Crystal  Symmetry  System  Theory  Remark  Result
UPTe  I4/mmm  (100) surface, 6.0 Å film  GGA-PBEsol  -  WF 4.3 eV
Mo<sub>4</sub>W<sub>2</sub>Ta  I4mm, No. 107  -  r²SCAN  -  length of lattice vector a 3.171 angstrom; c-axis lattice parameter 22.28 angstrom
CrRbSe<sub>2</sub> (11-20)  P-3m1, No. 164  7.6 Å film  DFT-LDA  -  magnetic moment 0.8 μB/atom
Al<sub>5</sub>GaN<sub>5</sub>P  Cm, No. 8  neutral Al vacancy (site 2 of 5), 36-atom cell, from the pure elements  HSE  doubtful: it includes the strain energy of another functional's geometry  E<sub>f</sub> 2.8 eV
In<sub>2</sub>AgSc<sub>3</sub> (10-10)  P-3m1, No. 164  4.3 Å film  GGA-PBEsol  -  E<sub>surf</sub> 1.3 J m⁻²
TaAlTiNaO<sub>6</sub>  R3, No. 146  -  GGA-PBEsol  -  aggregate shear-wave velocity V<sub>S</sub> 3.602 km s⁻¹; Θ<sub>D</sub> (elastic) 528.7 K
Ir<sub>2</sub>V<sub>5</sub>Zr  P-4m2, No. 115  -  PET-MAD-S 1.6 (machine-learned potential)  -  volume per atom 15 Å^3/atom
Y2BiO2  I4/mmm  Ta substituting for Bi, 1 in 5  r2SCAN+SOC  -  DOS within ~0.4 eV of E<sub>F</sub> 0.341 states/eV per atom
AuInSb<sub>2</sub> (11-20)  P3m1, No. 156  4.3 Å film  r2SCAN+D4  doubtful: it includes the strain energy of another functional's geometry  E<sub>surf</sub> 0.5 J m⁻²
SnGe9Si6  R3m  neutral Ge vacancy (site 7 of 9), 48-atom cell, from the pure elements  r²SCAN  doubtful  E<sub>f</sub> 2.8 eV
NbS (niobium monosulfide)  P-3m1, No. 164  Zr dopant on a Nb site, 1 in 18  r²SCAN  -  length of lattice vector a 3.304 angstrom; c-axis lattice parameter 6.654 angstrom; avg. dopant–NN distance (6 neighbors) 2.554 angstrom; per-atom volume change ΔV/V<sub>0</sub> 0.756 %
Sr3Ca2Al5Sn  P-6m2  neutral H interstitial, 33-atom cell, from the pure elements  PBEsol+D3(BJ)  doubtful: it includes the strain energy of another functional's geometry  E<sub>f</sub> -0.4 eV
AuHf<sub>4</sub>C<sub>2</sub>P (11-20)  P-6m2, No. 187  6.6 Å film  r²SCAN  -  mean distance to the closest neighbouring atom 2.289 angstrom; height difference between the highest and lowest nuclei in the film 5.643 angstrom; minimum nearest-neighbour distance 2.113 angstrom
MoScB<sub>2</sub> (010)  Amm2, No. 38  6.5 Å film  HSE  -  calculated band-gap energy 0.0 eV
InAlTe2  R3m  (11-20) surface, 6.1 Å film  BEEF-vdW  -  electron affinity 4.2 eV
BiGaSn<sub>5</sub>In  P4/mmm, No. 123  -  DFT-LDA  doubtful: it includes the strain energy of another functional's geometry  ΔE<sub>f</sub> 0.1 eV atom⁻¹